DFT results

| compound | space group | functional | result |
|---|---|---|---|
| AgTe₂Se | I4/mmm, tetragonal | r2SCAN+rVV10 | number of 4p electrons per selenium atom in filled states 4.4; centroid of the occupied Se 4p PDOS (E_F = 0) -3.34 eV |
| Mn₂Co₄GaGe | R3̄m, rhombohedral | r2SCAN | number of 4p electrons per gallium atom in filled states 2.7; centroid of the occupied Ga 4p PDOS (E_F = 0) -3.79 eV; number of 4s electrons per germanium atom in filled states 1.4; centroid of the occupied Ge 4s PDOS (E_F = 0) -9.93 eV; number of 4p electrons per germanium atom in filled states 3.2; centroid of the occupied Ge 4p PDOS (E_F = 0) -4.51 eV |
| RbTlBe₂F₆ | Imma, orthorhombic | r2SCAN | number of 4p electrons per rubidium atom in filled states 5.9; occupied Rb 4p band centre relative to the VBM -7.93 eV; number of 6s electrons per thallium atom in filled states 1.8; occupied Tl 6s band centre relative to the VBM -1.67 eV; number of 6p electrons per thallium atom in filled states 0.4; occupied Tl 6p band centre relative to the VBM -3.05 eV |
| Lu₄Zr₃O₁₂ | P1̄, triclinic | r2SCAN | number of 2p electrons per oxygen atom in filled states 4.9; occupied O 2p band centre relative to the VBM -2.05 eV |